First-principles data

We ran r2SCAN+D3(BJ) on NbS6SnV in P3m1 and found that its a is 3.450 Å and its cell parameter along the c axis is 17.42 Å.

When Au2Nb2Ta in Fmmm is calculated with r²SCAN, the a is 4.804 Å, the b-axis lattice constant is 4.805 Å, the cell parameter along the c axis is 15.30 Å, the D_calc is 14.31 g/cc, the mean NN distance is 2.841 Å and the average bond length from Nb to its 14 closest atoms is 3.036 Å.

When Li_Co in AlCo2Fe in Fm-3m (25% Li doping) is calculated with r²SCAN, the a is 5.696 Å, the mean dopant–neighbour distance over the 8 closest atoms is 2.479 Å and the relative change in volume per atom is 2.102 %.

We ran HSE06 on CdHgS3Zn in P21 and found that its a is 7.030 Å, its b-axis lattice constant is 6.616 Å, its cell parameter along the c axis is 7.032 Å, its D_calc is 5.562 g/cc, its mean NN distance is 2.418 Å and its lattice parameter β (conventional cell) is 120.0 deg.

We ran HSE06 on NaFeO2 in Pc and found that its a is 5.697 Å, its b-axis lattice constant is 7.093 Å and its cell parameter along the c axis is 5.400 Å.

When Ti6Ga2C in P-62m is calculated with r²SCAN, the a is 6.942 Å and the cell parameter along the c axis is 3.177 Å.

We ran GGA-PBEsol on CrFe4Ir in F-43m (remark: doubtful) and found that its a is 6.498 Å.

We ran HSE06 on Fr2HgF2Cl2 in I4/mmm and found that its a is 5.045 Å, its cell parameter along the c axis is 16.40 Å, its D_calc is 6.012 g/cc, its mean NN distance is 2.692 Å and its closest atom–atom distance is 2.455 Å.

We ran GGA-PBEsol on AlCr4 in I4/m and found that its a is 6.388 Å, its cell parameter along the c axis is 2.857 Å, its D_calc is 6.694 g/cc, its mean NN distance is 2.440 Å and its closest atom–atom distance is 2.411 Å.

When As_Te in HgKTeTl in F-43m (1 out of 8) is calculated with r²SCAN, the a is 8.119 Å, the mean dopant–neighbour distance over the 8 closest atoms is 3.396 Å and the relative change in volume per atom is -2.015 %.

When Ta substituting for Ti in half-Heusler TiPtGe in F-43m (1 in 8) is calculated with r²SCAN, the a is 5.961 Å, the mean dopant–neighbour distance over the 4 closest atoms is 2.576 Å and the relative change in volume per atom is 0.682 %.

We ran r²SCAN on Cd3Zn4O7 in Cm and found that its a is 5.780 Å, its b-axis lattice constant is 3.338 Å and its cell parameter along the c axis is 19.78 Å.